Computed values

With r2SCAN, we obtain for a neutral Ca vacancy (next to 9 Ca and 3 Mg) in Ca5Mg [P-62m] (36-atom cell) a density of states within about 0.4 eV of the Fermi energy of 1.019 states/eV per atom.
With LDA, we obtain for Zn substituting for Nb in 1T-NbS2 [P-3m1] (11.1% Zn) a density of states within about 0.4 eV of the Fermi energy of 0.448 states/eV per atom.
Calculations on niobium incorporated on the indium sublattice (Nb(In)) in thortveitite-type indium digermanate [C2/m, #12] (on 1 of 6 sublattice sites) with MACE-MPA-0 (machine-learned potential) yield a substitution energy E_sub of -2.01 eV.
With LDA (VWN), we obtain for a Rh5 V1(010) slab [Cmmm, #65] (slab thickness = 5.6 Å) (remark: doubtful: it includes the strain energy of another functional's geometry) a surface energy of 2.66 J/m².
Calculations on a C1 Hf6 N2(11-20) slab [P-31m, #162] (slab thickness = 8.3 Å) with HISS (remark: doubtful) yield a density of states within about 0.2 eV of the Fermi energy of 0.567 states/eV per atom.
Calculations on Ta substituting for Nb in TiNbAl2 [P4/mmm] (1 in 8) with PBEsol yield a substitution energy E_sub of 0.21 eV.
With HSE06, we obtain for a neutral scandium-site vacancy (V(Sc)) in Hf1 N1 Sc1 [P3m1, #156] (cell size N_atoms = 27) a density of states within about 0.4 eV of the Fermi energy of 0.505 states/eV per atom.
With r2SCAN, we obtain for the (110) surface of CdO [I4/mcm] (10.8 Å film) an E_vac − E_CBM of 4.49 eV.
With MACE-MPA-0 (machine-learned potential), we obtain for a Ta1 Ti1(001) slab [P4/nmm, #129] (slab thickness = 6.4 Å) a surface energy of 1.49 J/m².
Calculations on a neutral gold-on-aluminum antisite (Au(Al)) in Al1 Au2 Hf3 [Fd-3m, #227] (vs. pure elements, 24 atoms/cell) with SCAN+rVV10 yield a formation energy of 0.94 eV.
Calculations on Cr4SnS8 [F-43m] with PET-OMat-S (machine-learned potential) yield a V/N of 20.1 Å3/atom.
With r2SCAN, we obtain for the (10-10) surface of LuAuIn [P-62m] (20.0 Å film) an average distance from each atom to its closest neighbor of 2.872 Å, a distance between the top and bottom atomic planes of the slab of 18.49 Å and a min. internuclear distance of 2.799 Å.
Calculations on a neutral H interstitial in In6GaN7 [R-3] (28-atom cell, from the pure elements) with HSE06 (remark: doubtful: it includes the strain energy of another functional's geometry) yield a formation energy of 1.35 eV.
With r²SCAN+D3(BJ), we obtain for a neutral copper-site vacancy (V(Cu)) (next to 12 Cu) in Al1 Cu7 [Fm-3m, #225] (cell size N_atoms = 32) a density of states within about 0.4 eV of the Fermi energy of 0.279 states/eV per atom.
With r2SCAN, we obtain for Au2 Pd5 V1 [I4/mmm, #139] (remark: doubtful: it includes the strain energy of another functional's geometry) an enthalpy of formation of -0.18 eV/atom.
Calculations on a neutral oxygen-site vacancy (V(O)) (site 3 of 4) in O8 Pb2 Te1 U1 [P2_1/c, #14] (vs. pure elements, 24 atoms/cell) with r2SCAN yield a formation energy of 3.40 eV.
With HSE06, we obtain for a neutral arsenic-on-antimony antisite (As(Sb)) (site 3 of 3) in Al1 As4 Ga6 Sb3 [P1, #1] (cell size N_atoms = 28) a computed largest energy gap near the Fermi level of 0.952 eV and a computed E_gap (HOMO-LUMO) of 0.952 eV.
With LDA, we obtain for ordered In0.5Al0.5S [C2/m, #12] a density of states within about 0.4 eV of the Fermi energy of 0.073 states/eV per atom.
Calculations on Al3 Mn2 Si2 [Cm, #8] with PBEsol yield a density of states within about 0.4 eV of the Fermi energy of 0.558 states/eV per atom, a DOS spin polarization near EF of -8.85 % and a maximum atom-resolved spin moment of 0.135 μ_B.
Calculations on a neutral germanium-site vacancy (V(Ge)) (site 7 of 8) in C1 Ge8 Si1 [Imm2, #44] (cell size N_atoms = 50) with HSE06 yield a density of states within about 0.4 eV of the Fermi energy of 0.052 states/eV per atom.
With r²SCAN+SOC, we obtain for germanium incorporated on the silicon sublattice (Ge(Si)) (site 2 of 3) in La2 Ni1 Pt3 Si4 [C222, #21] (on 1 of 12 sublattice sites) a density of states within about 0.4 eV of the Fermi energy of 0.507 states/eV per atom.
With PBEsol, we obtain for MgLaNO [Pca21] a mh* (harmonic average over directions) of 0.894 m0, a VRH shear modulus G of 38.06 GPa, a Hill-averaged Young's modulus of 100.9 GPa, a Poisson's ratio (Voigt–Reuss–Hill average) of 0.325 and a polycrystalline P-wave velocity of 5.326 km/s.
With GAM, we obtain for C27 Ca1 Ta26 [Fm-3m, #225] a density of states within about 0.4 eV of the Fermi energy of 0.292 states/eV per atom.
With PET-OMat-S (machine-learned potential), we obtain for NaLa2TlSeS3 [Pm] a polycrystalline transverse sound velocity of 1.992 km/s and an elastic Debye temperature θD of 215.0 K.